Computed values

When ligand exchange between [SiO2(OH)2]²⁻ and C6H8O7 in water (yielding [Si(C6H5O7)(OH)3]²⁻ + H2O) (ligand, in any protonation state: citrate) is calculated with LC-ωPBE-D3(BJ)/SMD//B3LYP-D4 with no outer waters (remark: not checked against measurements, and ωB97M-V/SMD's mean absolute error on binding constants is 8.1 log units), the log Keq at 25 °C is 29.1. When the aqueous-phase ligand exchange between [Ru(HO2)(OH)3(H2O)2] and H2O2 yielding [Ru(HO2)2(OH)2(H2O)2] + H2O (ligand, in any protonation state: peroxide) is calculated with LC-ωPBE-D3(BJ)/SMD//B3LYP-D4 with no outer waters (remark: not checked against measurements, and ωB97M-V/SMD's mean absolute error on binding constants is 8.1 log units), the log Keq at 25 °C is 2.6.